DFT results

1. MgZn4Se5 in R3m: SevenNet-l3i5 (machine-learned potential) bulk modulus 54 GPa